Simulation summary

* dicalcium hexaborate (P2₁/c, #14): r²SCAN bulk modulus 99 GPa
* palladium dioxide (Pnnm, #58): r²SCAN bulk modulus 208 GPa
* Ba₂SbTe₅ (I4mm, #107): r²SCAN+rVV10 bulk modulus 38 GPa
* Pd5B (P21/c): r²SCAN bulk modulus 173 GPa
* Ti₂IrSi₂ (P4/mbm, #127): r²SCAN bulk modulus 195 GPa
* Y₆In₅Ga (Cmmm, #65): r²SCAN bulk modulus 62 GPa
* BaSr₂(BO₃)₂ (C2/m, #12): r²SCAN bulk modulus 49 GPa
* EuCuIn₄ (Cmcm, #63): r²SCAN bulk modulus 55 GPa
* C₉H₁₇NO₆ (P2₁, #4): r²SCAN+rVV10 bulk modulus 22 GPa
* Gd2Pt (Pnma): r²SCAN bulk modulus 70 GPa
* EuIrP (P2₁3, #198): r²SCAN bulk modulus 117 GPa
* SrYAgTe₂S (Cmcm, #63): r²SCAN+rVV10 bulk modulus 49 GPa
* Mg2Au (Pnma): r²SCAN bulk modulus 62 GPa
* Y₂ZrIr₂In₃ (Amm2, #38): r²SCAN bulk modulus 101 GPa
* Ba₃Ge₄P₆ (P2₁/m, #11): r²SCAN+rVV10 bulk modulus 52 GPa
* U₂Co₃Si (P6₃/mmc, #194): r²SCAN bulk modulus 185 GPa
* Nb₄SnC₂As (P-6m2, #187): r²SCAN bulk modulus 187 GPa
* Pd₂AlSn₄ (R-3m, #166): r²SCAN bulk modulus 85 GPa
* BaMgH₄ (Cmcm, #63): r²SCAN bulk modulus 37 GPa
* Zr₅Si₃P (P6₃/mcm, #193): r²SCAN bulk modulus 138 GPa
* Mg₃IrO₆ (R-3, #148): r²SCAN bulk modulus 144 GPa
* NaCl-type cerium arsenide: r²SCAN+rVV10 bulk modulus 64 GPa
* Mn₂CoAl₂B₂ (Cmmm, #65): r²SCAN bulk modulus 147 GPa
* Y2Ir3Pd2B4 (Fmmm): r²SCAN bulk modulus 201 GPa